DFT results

B1 HfN, Cu at the Hf position, 1 out of 27 / HSE06 (remark: doubtful) / substitutional energy 3.15 eV
Hf2Ni9As (P4/mmm, No. 123), Bi at the As position, 1 out of 4 / r²SCAN / substitutional energy 1.55 eV
two-layer pseudowollastonite (CaSiO3), Se at the Si position (site 1 of 2), 1 out of 6 / r²SCAN (remark: doubtful: two programs disagree under PBEsol) / substitutional energy 8.62 eV
AgTlGeF6 (F-43m, No. 216), vanadium at the Ge position, 1 out of 4 / LAK (remark: doubtful: it includes the strain energy of another functional's geometry) / substitutional energy -2.08 eV
Ga7AlTe4Se4 (P3m1, No. 156), Pb at the Ga position (site 5 of 7), 1 out of 21 / r2SCAN+rVV10 / substitutional energy 1.67 eV
CaYRh4Ge4 (Cmmm, No. 65), Ir at the Rh position, 1 out of 12 / r2SCAN+rVV10 / substitutional energy 0.31 eV
TaMoN (P4/nmm, No. 129), La at the Ta position, 1 out of 8 / HSE06 / substitutional energy 1.97 eV
HgZn3Se2Te2 (R3m), Fe substituting for Zn (site 2 of 3), 1 in 12 / r2SCAN+rVV10 (remark: doubtful: it includes the strain energy of another functional's geometry) / substitutional energy 1.33 eV
Cu2ZnGeTe4 (I-42m, No. 121), Si at the Te position, 1 out of 16 / PBEsol / substitutional energy 1.51 eV
Ge2Sb2SeTe4 (Cm), Pb substituting for Sb (next to 2 Se and 4 Te), 1 in 8 / r²SCAN (remark: doubtful) / substitutional energy -0.65 eV
Ruddlesden-Popper Sr3Fe2O7, C at the O position (site 1 of 3), 1 out of 28 / r²SCAN / substitutional energy 6.36 eV
chalcopyrite CdSnP2, Se at the Sn position, 1 out of 8 / MACE-MPA-0+D3(BJ) (machine-learned potential) / substitutional energy 1.67 eV